Simulation summary

| crystal | symmetry | functional | remark | result |
|---|---|---|---|---|
| Ti2Pb | P63/mmc, #194 | HSE | - | elastic tensor component C44 50.54 GPa; isotropic Poisson ratio (VRH) 0.283; polycrystalline longitudinal sound velocity 4.723 km/s; aggregate shear-wave velocity VS 2.599 km/s; elastic-constant Debye temperature TD 324.8 K |
| AlGa3N2P2 | P3m1 | HSE | - | elastic tensor component C44 53.75 GPa; isotropic Poisson ratio (VRH) 0.268; estimated Vickers hardness (empirical correlation) 9.775 GPa; polycrystalline longitudinal sound velocity 6.862 km/s; aggregate shear-wave velocity VS 3.864 km/s; elastic-constant Debye temperature TD 512.1 K |
| CaIn3Zn | I4mm | SevenNet-0 (machine-learned potential) | - | elastic tensor component C44 4.95 GPa; isotropic Poisson ratio (VRH) 0.432 |
| NbVMn2 | Fm-3m, #225 | r²SCAN | doubtful: a missing or small moment may come from starting with too little spin, or none | elastic tensor component C44 82.56 GPa |
| W5TaAl2 | P-4m2 | EAM (force field) | - | elastic tensor component C44 87.79 GPa; isotropic Poisson ratio (VRH) 0.317; polycrystalline longitudinal sound velocity 5.388 km/s; aggregate shear-wave velocity VS 2.788 km/s; elastic-constant Debye temperature TD 361.1 K |
| CsHgInF6 | P312, #149 | PET-MAD-S 1.6 (machine-learned potential) | - | elastic tensor component C44 10.19 GPa; isotropic Poisson ratio (VRH) 0.376; polycrystalline longitudinal sound velocity 2.747 km/s; aggregate shear-wave velocity VS 1.223 km/s; elastic-constant Debye temperature TD 147.7 K |
| NiAlP | F-43m, #216 | SOGGA11 | - | elastic tensor component C44 48.39 GPa; isotropic Poisson ratio (VRH) 0.383; polycrystalline longitudinal sound velocity 5.880 km/s; aggregate shear-wave velocity VS 2.565 km/s; elastic-constant Debye temperature TD 355.5 K |
| GeBi2Se4 | R3m, #160 | DFT-LDA | - | elastic tensor component C44 8.34 GPa; isotropic Poisson ratio (VRH) 0.325 |
| MoCr8 | I4/mmm, #139 | PET-OMat-S (machine-learned potential) | - | elastic tensor component C44 93.00 GPa; isotropic Poisson ratio (VRH) 0.270; polycrystalline longitudinal sound velocity 6.765 km/s; aggregate shear-wave velocity VS 3.799 km/s; elastic-constant Debye temperature TD 548.4 K |
| Ta2Nb3N5 | P-6m2 | PET-OMat-S (machine-learned potential) | - | elastic tensor component C44 193.2 GPa; isotropic Poisson ratio (VRH) 0.231; polycrystalline longitudinal sound velocity 7.585 km/s; aggregate shear-wave velocity VS 4.489 km/s; elastic-constant Debye temperature TD 664.8 K |
| Sc2Zr2Au | I4/mmm, #139 | MACE-MPA-0 (machine-learned potential) | - | elastic tensor component C44 46.66 GPa; isotropic Poisson ratio (VRH) 0.315; polycrystalline longitudinal sound velocity 4.047 km/s; aggregate shear-wave velocity VS 2.104 km/s; elastic-constant Debye temperature TD 250.0 K |
| Ti2MoGa | P4/mmm | PET-OMAD-S (machine-learned potential) | - | elastic tensor component C44 55.87 GPa; isotropic Poisson ratio (VRH) 0.328; polycrystalline longitudinal sound velocity 5.481 km/s; aggregate shear-wave velocity VS 2.772 km/s; elastic-constant Debye temperature TD 372.7 K |
| Y2VIr3 | R-3m | PET-OMat-S (machine-learned potential) | - | elastic tensor component C44 52.41 GPa; isotropic Poisson ratio (VRH) 0.309; polycrystalline longitudinal sound velocity 4.626 km/s; aggregate shear-wave velocity VS 2.430 km/s; elastic-constant Debye temperature TD 308.9 K |
| LaY2ZrO | P4/mmm, #123 | SevenNet-0 (machine-learned potential) | doubtful: it relaxed to a cell whose proportions differ from the given one's by over 8% | elastic tensor component C44 21.87 GPa; isotropic Poisson ratio (VRH) 0.344; polycrystalline longitudinal sound velocity 4.054 km/s; aggregate shear-wave velocity VS 1.980 km/s; elastic-constant Debye temperature TD 226.6 K |
| TaWCr2 | Fm-3m, #225 | GGA-PBEsol | - | elastic tensor component C44 84.62 GPa; isotropic Poisson ratio (VRH) 0.322; polycrystalline longitudinal sound velocity 5.453 km/s; aggregate shear-wave velocity VS 2.792 km/s; elastic-constant Debye temperature TD 387.7 K |
| Ir2Si | Fm-3m, #225 | vdW-DF3-opt1 | - | elastic tensor component C44 40.12 GPa; isotropic Poisson ratio (VRH) 0.381; polycrystalline longitudinal sound velocity 4.806 km/s; aggregate shear-wave velocity VS 2.107 km/s; elastic-constant Debye temperature TD 288.5 K |
| Al2Ga2Sb3As | P3m1, #156 | SevenNet-0 (machine-learned potential) | - | elastic tensor component C44 17.04 GPa; isotropic Poisson ratio (VRH) 0.326; estimated Vickers hardness (empirical correlation) 2.835 GPa; polycrystalline longitudinal sound velocity 3.961 km/s; aggregate shear-wave velocity VS 2.012 km/s; elastic-constant Debye temperature TD 220.2 K |
| ordered SrGa1.5Al2.5 | P-4m2, #115 | PET-MAD-S 1.6 (machine-learned potential) | - | elastic tensor component C44 34.48 GPa; isotropic Poisson ratio (VRH) 0.260; polycrystalline longitudinal sound velocity 4.880 km/s; aggregate shear-wave velocity VS 2.781 km/s; elastic-constant Debye temperature TD 330.8 K |
| Al2AsSb | P3m1 | PET-OMAD-S (machine-learned potential) | - | elastic tensor component C44 25.79 GPa; isotropic Poisson ratio (VRH) 0.280; estimated Vickers hardness (empirical correlation) 4.437 GPa; polycrystalline longitudinal sound velocity 4.895 km/s; aggregate shear-wave velocity VS 2.705 km/s; elastic-constant Debye temperature TD 303.2 K |
| Sc2AuIn | P4/mmm, #123 | PET-OMat-S (machine-learned potential) | - | elastic tensor component C44 50.93 GPa; isotropic Poisson ratio (VRH) 0.306; polycrystalline longitudinal sound velocity 4.012 km/s; aggregate shear-wave velocity VS 2.123 km/s; elastic-constant Debye temperature TD 254.8 K |
| ZrCoPtZn | F-43m, #216 | HSE | - | elastic tensor component C44 80.18 GPa; maximum local spin moment 1.718 Bohr magnetons; isotropic Poisson ratio (VRH) 0.340; polycrystalline longitudinal sound velocity 4.561 km/s; aggregate shear-wave velocity VS 2.247 km/s; elastic-constant Debye temperature TD 300.1 K |
| La2NiGaC | P4/mmm, #123 | PET-OMat-S (machine-learned potential) | - | elastic tensor component C44 26.33 GPa; isotropic Poisson ratio (VRH) 0.356; polycrystalline longitudinal sound velocity 4.186 km/s; aggregate shear-wave velocity VS 1.980 km/s; elastic-constant Debye temperature TD 238.9 K |
| InGa5TlSb7 | R3m | PET-OMat-S+D3(BJ) (machine-learned potential) | - | elastic tensor component C44 20.26 GPa; isotropic Poisson ratio (VRH) 0.282; polycrystalline longitudinal sound velocity 3.635 km/s; aggregate shear-wave velocity VS 2.001 km/s; elastic-constant Debye temperature TD 211.8 K |
| Hg6SSe5 | P3m1 | Stillinger-Weber (force field) | - | elastic tensor component C44 17.68 GPa; isotropic Poisson ratio (VRH) 0.339; polycrystalline longitudinal sound velocity 3.134 km/s; aggregate shear-wave velocity VS 1.549 km/s; elastic-constant Debye temperature TD 171.3 K |
| RbRhTe2 | R-3m, #166 | PET-OMat-S (machine-learned potential) | - | elastic tensor component C44 19.11 GPa; isotropic Poisson ratio (VRH) 0.278; polycrystalline longitudinal sound velocity 3.381 km/s; aggregate shear-wave velocity VS 1.874 km/s; elastic-constant Debye temperature TD 199.7 K |
| Zn2SnSiN4 | I-4 | PET-MAD-S 1.6 (machine-learned potential) | - | elastic tensor component C44 135.7 GPa; isotropic Poisson ratio (VRH) 0.273; polycrystalline longitudinal sound velocity 7.061 km/s; aggregate shear-wave velocity VS 3.947 km/s; elastic-constant Debye temperature TD 575.1 K |
| TaTiRu4Rh2 | P4/mmm, #123 | PET-OMat-S (machine-learned potential) | - | elastic tensor component C44 152.0 GPa; isotropic Poisson ratio (VRH) 0.310; polycrystalline longitudinal sound velocity 5.692 km/s; aggregate shear-wave velocity VS 2.987 km/s; elastic-constant Debye temperature TD 407.6 K |
| MgSnZn2Te4 | I-4, #82 | GGA-PBEsol | - | elastic tensor component C44 -4.89 GPa |
| RbLiMoO4 | I-4 | PET-OMat-S+D3(BJ) (machine-learned potential) | - | elastic tensor component C44 8.15 GPa; isotropic Poisson ratio (VRH) 0.271; polycrystalline longitudinal sound velocity 3.461 km/s; aggregate shear-wave velocity VS 1.940 km/s; elastic-constant Debye temperature TD 243.5 K |
| ScCuZnAl | F-43m, #216 | HSE | - | elastic tensor component C44 74.46 GPa; isotropic Poisson ratio (VRH) 0.273; polycrystalline longitudinal sound velocity 5.598 km/s; aggregate shear-wave velocity VS 3.127 km/s; elastic-constant Debye temperature TD 414.6 K |
| In2Ga3As3Bi2 | R3m, #160 | PET-OMat-S (machine-learned potential) | - | elastic tensor component C44 19.23 GPa; isotropic Poisson ratio (VRH) 0.297; polycrystalline longitudinal sound velocity 3.356 km/s; aggregate shear-wave velocity VS 1.803 km/s; elastic-constant Debye temperature TD 192.9 K |
| InAlBAs3 | P3m1 | MACE-MPA-0 (machine-learned potential) | - | elastic tensor component C44 22.41 GPa; isotropic Poisson ratio (VRH) 0.335; estimated Vickers hardness (empirical correlation) 3.875 GPa; polycrystalline longitudinal sound velocity 4.700 km/s; aggregate shear-wave velocity VS 2.342 km/s; elastic-constant Debye temperature TD 277.8 K |